Simulation summary

gaseous Ru(CO)2, name: dicarbonylruthenium by ωB97M-V without VV10//ωB97X-D3(BJ) (remark: not checked against measurements) => mean static electronic polarizability 10.3 Å³
gaseous SiCl2(NEt2), name: dichloro(diethylamido)silicon by ωB97M-V without VV10//ωB97X-D3(BJ) (remark: not checked against measurements) => mean static electronic polarizability 17.3 Å³
gaseous COS, name: carbonyl sulfide by ωB97M-V without VV10//ωB97X-D3(BJ) (remark: not checked against measurements) => mean static electronic polarizability 5.12 Å³
gaseous Si(SH)2, name: bis(sulfanyl)silicon by ωB97M-V without VV10//ωB97X-D3(BJ) (remark: not checked against measurements) => mean static electronic polarizability 11.3 Å³
gaseous Rh(hfac), name: (hexafluoroacetylacetonato)rhodium by ωB97M-V without VV10//ωB97X-D3(BJ) (remark: not checked against measurements; a ground state's spin is unsure) => mean static electronic polarizability 15.3 Å³
gaseous IrCp(NCMe), name: (acetonitrile)(cyclopentadienyl)iridium by ωB97M-V without VV10//ωB97X-D3(BJ) (remark: not checked against measurements) => mean static electronic polarizability 20.7 Å³
gaseous SeCl(NEtMe), name: chloro(ethylmethylamido)selenium by ωB97M-V without VV10//ωB97X-D3(BJ) (remark: not checked against measurements) => mean static electronic polarizability 13.5 Å³
gaseous Pt(PF3)2, name: bis(trifluorophosphine)platinum by ωB97M-V without VV10//ωB97X-D3(BJ) (remark: not checked against measurements) => mean static electronic polarizability 12.8 Å³
gaseous HfClBr2, name: dibromochlorohafnium by ωB97M-V without VV10//ωB97X-D3(BJ) (remark: not checked against measurements) => mean static electronic polarizability 14.8 Å³
gaseous BCl(NEtMe), name: chloro(ethylmethylamido)boron by ωB97M-V without VV10//ωB97X-D3(BJ) (remark: not checked against measurements) => mean static electronic polarizability 11.8 Å³
gaseous CoHF, name: fluorohydridocobalt by ωB97M-V without VV10//ωB97X-D3(BJ) (remark: not checked against measurements) => mean static electronic polarizability 4.11 Å³
gaseous SiF2(NHtBu), name: (tert-butylamido)difluorosilicon by ωB97M-V without VV10//ωB97X-D3(BJ) (remark: not checked against measurements) => mean static electronic polarizability 12.9 Å³